DFT results

crystal & space group & case & method & remark & result \\
\hline
MgZnS$_{2}$ & R3m & - & r2SCAN & - & electronic dielectric constant 4.56; ε$_{0}$ − ε$_{∞}$ 2.95; index of refraction 2.13; refractive index anisotropy (Δn) 0.034; normal-incidence reflectance below the band gap 0.131; high-frequency polarizability α$_{∞}$ 10.9 Å³ per formula unit \\
AgCuInGaTe$_{4}$ & I$\bar{4}$ & hole transport & r2SCAN+SOC & The undoped crystal's own electrons and holes change the coefficient by 10 μV/K or more up to 10¹⁸ per cm³ at 600 K and up to 10¹⁹ at 900 K, and the second set's often at heavier doping and lower temperature too. Those values, of which some even have their sign reversed, hang on the gap, and on giving electrons and holes the same relaxation time. r2SCAN usually makes a gap too narrow. HSE06 gives these bands a gap of 0.90 eV & peak relaxation-time-normalized power factor at 300 K 5.0 ×10¹⁰ W/(m K² s); peak relaxation-time-normalized power factor at 600 K 16 ×10¹⁰ W/(m K² s); peak relaxation-time-normalized power factor at 900 K 32 ×10¹⁰ W/(m K² s) \\
orthorhombic perovskite CaZrS$_{3}$ & - & at T = 300 K & r2SCAN & - & median mean free path (MFP) of heat-conducting phonons 23 nm; v$_{median}$ of heat-carrying phonons 2.7 km/s; thermal-conductivity-weighted median phonon lifetime 6.9 ps \\
CaGa2Se2S2 & Cccm & at 300 K & r2SCAN & - & κ$_{L}$ along a in a single 100 nm grain 2.2 W/mK; b-axis κ$_{ph}$ within one 100 nm crystallite 0.94 W/mK; c-axis κ$_{ph}$ within one 100 nm crystallite 0.74 W/mK \\
WAl$_{12}$ & Im$\bar{3}$ & - & PBEsol+SOC & - & ħΩ_p 3.5 eV; Fermi-surface rms of the electron group velocity 0.52 ×10⁶ m/s; logarithmic average phonon frequency ω$_{log}$ 25 meV; coupling-weighted RMS phonon energy 29 meV; λ⟨(ħω)²⟩ 260 meV²; λ-weighted median phonon energy 28 meV \\
high-pressure clinoenstatite (MgSiO$_{3}$) & C2/c & 1s core orbital of oxygen, reference: IrO2, in space group 136 & r2SCAN & - & binding energy with respect to the top of the valence band 529.40 eV; core-level shift -0.60 eV; core-level shift in the initial-state approximation -3.56 eV; final-state contribution to the core-level shift 2.96 eV \\
CaPtGeO$_{6}$ & P$\bar{3}$1c & at T = 600 K & r2SCAN & - & κ$_{L}$ along a in a single 100 nm grain 4.7 W/mK; b-axis κ$_{ph}$ within one 100 nm crystallite 4.7 W/mK; c-axis κ$_{ph}$ within one 100 nm crystallite 1.5 W/mK \\
half-Heusler TiNiSn & - & - & r2SCAN+SOC & The undoped crystal's own electrons and holes change the coefficient by 10 μV/K or more up to 10¹⁹ per cm³ at 600 K and up to 10²⁰ at 900 K, and the second set's often at heavier doping and lower temperature too. Those values, of which some even have their sign reversed, hang on the gap, and on giving electrons and holes the same relaxation time. HSE06 gives these bands a gap of 0.60 eV & S$_{undoped}$(300 K) with DOS scattering -591 μV/K; S$_{undoped}$(600 K) with DOS scattering -288 μV/K; S$_{undoped}$(900 K) with DOS scattering -191 μV/K \\
LaV$_{3}$O$_{9}$ & P2$_{1}$/m & - & r2SCAN & - & α$_{e}$ 4.91; polaron binding energy E$_{pol}$ (electron) 291 meV; hole–LO-phonon Fröhlich coupling α$_{h}$ 6.96; effective LO phonon energy ħω_LO 57 meV \\
Sr$_{3}$C$_{3}$Te & P$\bar{6}$m2 & - & HSE06 & - & electronic dielectric constant 5.27; index of refraction 2.30; refractive index anisotropy (Δn) 0.384; normal-incidence reflectance below the band gap 0.155; high-frequency polarizability α$_{∞}$ 23.8 Å³ per formula unit \\
FeAsS & P2$_{1}$/c & n-type conduction & r2SCAN+SOC & The undoped crystal's own electrons and holes change the coefficient by 10 μV/K or more up to 10¹⁸ per cm³ at 600 K and up to 10¹⁹ at 900 K, and the second set's often at heavier doping and lower temperature too. Those values hang on the gap, and on giving electrons and holes the same relaxation time. r2SCAN usually makes a gap too narrow & Seebeck coefficient at 600 K and a carrier concentration of 1e+18 cm⁻³ -621 μV/K; Seebeck coefficient at 600 K and a carrier concentration of 1e+19 cm⁻³ -555 μV/K; Seebeck coefficient at 600 K and a carrier concentration of 1e+20 cm⁻³ -361 μV/K; Seebeck coefficient at 600 K and a carrier concentration of 1e+21 cm⁻³ -189 μV/K \\
Pt5HgP & P4/mmm & - & PBEsol+SOC & - & room-temperature resistivity 22.0 μΩ-cm \\
BiSbS3 & C2/m & - & r2SCAN+rVV10 and r2SCAN & - & position of the strongest infrared absorption band 223 1/cm; intensity of the strongest IR band 1058 km/mol; ΣI_IR 3783 km/mol; highest longitudinal-optic (LO) polar mode frequency 324 1/cm \\
Mn3TiO8 & P63mc & - & r2SCAN+U and HSE06 & - & maximum thickness-shear-mode (TSM) coupling coefficient k² 1.1 %; highest transverse thin-film piezoelectric coefficient e$_{31}$,f 0.25 C m⁻²; maximum thin-film energy harvesting figure of merit 0.34 GPa \\
AlB2-type YB2 & P6/mmm & - & r2SCAN & - & frequency-pressure slope of the highest phonon mode 6.4 cm-1/GPa; Grüneisen parameter of the highest-frequency mode 1.79; minimum mode Grüneisen parameter for frequencies at or above 50 cm-1 1.01; B 167 GPa \\
Rb2PtC2 & P-3m1 & at 300 K & r2SCAN & - & median mean free path (MFP) of heat-conducting phonons 18 nm; v$_{median}$ of heat-carrying phonons 6.0 km/s; thermal-conductivity-weighted median phonon lifetime 4.0 ps \\
La3Si2O7Cl3 & P21 & - & r2SCAN & - & refractive index for light polarized along the b axis 1.881; index of refraction (polarization at polar angle 10° from z, azimuth 180° from x) 1.894; index of refraction (polarization at polar angle 80° from z, azimuth 0° from x) 1.912 \\
Mg$_{2}$SnO$_{4}$ & Pbam & hole transport & HSE06+SOC & - & Seebeck coefficient at 900 K and a carrier concentration of 1e+18 cm⁻³ 835 μV/K; Seebeck coefficient at 900 K and a carrier concentration of 1e+19 cm⁻³ 636 μV/K; Seebeck coefficient at 900 K and a carrier concentration of 1e+20 cm⁻³ 439 μV/K; Seebeck coefficient at 900 K and a carrier concentration of 1e+21 cm⁻³ 248 μV/K \\
Al$_{2}$CTe & I$\bar{4}$2d & - & r2SCAN & - & NN Al–C separation 1.99 Å; NN Al–Te separation 2.72 Å \\
alpha-BaZr(PO$_{4}$)$_{2}$ & C2/m & - & r2SCAN & - & peak center of the strongest Raman line 334 1/cm; % of total integrated Raman intensity in the dominant peak 20; Raman scattering efficiency S of the strongest mode 55 ×10⁻⁹ per cm per sr; total Raman scattering efficiency 270 ×10⁻⁹ per cm per sr; directionally averaged high-frequency permittivity 2.89 \\
LaTiO$_{2}$N & I2$_{1}$2$_{1}$2$_{1}$ & hole transport & HSE06+SOC & - & Seebeck coefficient at 900 K and a carrier concentration of 1e+18 cm⁻³ 716 μV/K; Seebeck coefficient at 900 K and a carrier concentration of 1e+19 cm⁻³ 518 μV/K; Seebeck coefficient at 900 K and a carrier concentration of 1e+20 cm⁻³ 320 μV/K; Seebeck coefficient at 900 K and a carrier concentration of 1e+21 cm⁻³ 130 μV/K \\
LiSr$_{3}$Be$_{3}$(BO$_{3}$)$_{3}$F$_{4}$ & R3m & - & r2SCAN & - & electronic dielectric constant 2.50; ε$_{0}$ − ε$_{∞}$ 4.95; index of refraction 1.58; refractive index anisotropy (Δn) 0.056; normal-incidence reflectance below the band gap 0.051; high-frequency polarizability α$_{∞}$ 20.9 Å³ per formula unit \\
MgScCrS$_{4}$ & Imma & at T = 300 K & r2SCAN & - & median mean free path (MFP) of heat-conducting phonons 140 nm; v$_{median}$ of heat-carrying phonons 3.4 km/s; thermal-conductivity-weighted median phonon lifetime 38 ps \\
Pd$_{3}$P$_{2}$S$_{8}$ & P$\bar{3}$m1 & - & r2SCAN+rVV10 and r2SCAN & - & position of the strongest infrared absorption band 711 1/cm; intensity of the strongest IR band 2146 km/mol; ΣI_IR 2944 km/mol; highest longitudinal-optic (LO) polar mode frequency 749 1/cm \\
NASICON-type Na$_{4}$Zr$_{2}$Ge$_{3}$O$_{12}$ & - & - & r2SCAN & - & highest longitudinal-optic (LO) polar mode frequency 950 1/cm \\
FeAl$_{2}$TeO$_{8}$ & Cmmm & at T = 300 K & r2SCAN+U & - & frequency below which phonons contribute 50% of κ$_{L}$ in 100 nm grains 173 1/cm; frequency below which phonons contribute 90% of κ$_{L}$ in 100 nm grains 410 1/cm \\
SrAg$_{2}$MgF$_{6}$ & P2$_{1}$/c & hole transport & r2SCAN+SOC & The holes are so heavy that they may hop rather than move in bands, which the calculation assumes & Seebeck coefficient at 300 K and a carrier concentration of 1e+18 cm⁻³ 795 μV/K; Seebeck coefficient at 300 K and a carrier concentration of 1e+19 cm⁻³ 597 μV/K; Seebeck coefficient at 300 K and a carrier concentration of 1e+20 cm⁻³ 399 μV/K; Seebeck coefficient at 300 K and a carrier concentration of 1e+21 cm⁻³ 200 μV/K \\
Mn$_{3}$YSr$_{2}$O$_{8}$ & P4/mmm & at 300 K & r2SCAN+U & - & frequency below which phonons contribute 50% of κ$_{L}$ in 100 nm grains 120 1/cm; frequency below which phonons contribute 90% of κ$_{L}$ in 100 nm grains 460 1/cm \\
AgScGeS$_{3}$ & Cmcm & - & r2SCAN & has imaginary modes; without LO-TO splitting & highest phonon wavenumber at q = 0 (without LO–TO splitting) 351 1/cm \\
Cu$_{2}$ZnSnS$_{4}$ & P$\bar{4}$2c & n-type conduction & r2SCAN+SOC & The undoped crystal's own electrons and holes change the coefficient by 10 μV/K or more up to 10¹⁸ per cm³ at 600 K and up to 10¹⁹ at 900 K, and the second set's often at heavier doping and lower temperature too. Those values hang on the gap, and on giving electrons and holes the same relaxation time. r2SCAN usually makes a gap too narrow. HSE06 gives these bands a gap of 1.28 eV & Seebeck coefficient at 300 K and a carrier concentration of 1e+18 cm⁻³ -232 μV/K; Seebeck coefficient at 300 K and a carrier concentration of 1e+19 cm⁻³ -86 μV/K; Seebeck coefficient at 300 K and a carrier concentration of 1e+20 cm⁻³ -41 μV/K \\
VRuAs & F$\bar{4}$3m & - & r2SCAN & - & α$_{e}$ 0.222; polaron binding energy E$_{pol}$ (electron) 9.2 meV; polaron mass for electrons 0.53 mₑ; hole–LO-phonon Fröhlich coupling α$_{h}$ 0.269; stabilisation energy of the hole polaron 11 meV; effective mass of the hole polaron 0.81 mₑ \\
BiIn$_{2}$GaS$_{6}$ & P2$_{1}$/m & at T = 300 K & r2SCAN+rVV10 & - & median v$_{g}$ of heat-carrying phonons along the κ$_{max}$ direction 1.4 km/s; median lifetime of heat-carrying phonons along the direction of highest thermal conductivity 7.9 ps \\